Computed values

crystal; case; functional; remark; average bond length for the stretching mode [Å]; longitudinal Cartesian force constant between the bonded atoms [eV/Å²]
(101) surface of α-cristobalite SiO2 with 4.9 Q³ silanols/nm²; band of the symmetric C-H stretch of CH3 bonded to Si (3 modes per cell) at the reacting site after the step Hf-O-H* + SiMe3(NMe2) → Hf-O-SiMe3* + HNMe2 (earlier: HfCl4 binds at O-H and loses Cl as HCl, then H2O replaces the grafted group's Cl with OH, releasing HCl (three times)), 1.6 nm² cell; r2SCAN+rVV10; the product may have lower forms; 1.095; 30.0